DFT results

Compound  Symmetry  Case  Theory  Result
zirconium titanate  P2/c, monoclinic  (001) surface plane, 10.2 Å slab  PBEsol  conduction band minimum below the vacuum level 3.86 eV
LaSb2As3  Amm2  Sn substituting for As (next to 6 Sb), under +1.5% of biaxial strain in the (10-10) plane (on the ordered crystal's own axes), 8.33% Sn  PBE  a-axis lattice constant 10.87 Å; lattice parameter b 4.231 Å; c 7.174 Å; ⟨d_NN⟩ (dopant site, 6-fold coordination) 3.056 Å; change in average atomic volume 0.915 %